- tetragonal Y2Ir3CuSi4 [P-4m2, tetragonal]: r2SCAN (remark: metallic, and in good metals electrons carry most of the heat) B/G 3.32, longitudinal wave speed c_L 5.08 km/s, sound velocity v_T (shear mode) 2.35 km/s, average speed of sound 2.65 km/s, Debye temperature 310 K, amorphous limit of the lattice thermal conductivity 0.84 W/m·K
- monoclinic CuIn [C2/m, monoclinic]: r2SCAN reflectance (λ = 450 nm) 74 %, reflectance (λ = 550 nm) 75 %, reflectance (λ = 633 nm) 72 %, reflectance (λ = 650 nm) 71 %
- monoclinic V2FeRuAs2 [Pm, monoclinic]: r2SCAN convex hull distance ΔE_hull 47 meV atom⁻¹, cohesion energy 4.75 eV per atom, density 7.68 g/cm³
- Ba2PdZrO6 [Fm-3m]: r2SCAN stiffness coefficient c11 321 GPa, stiffness coefficient c12 86.9 GPa, stiffness coefficient c44 88.3 GPa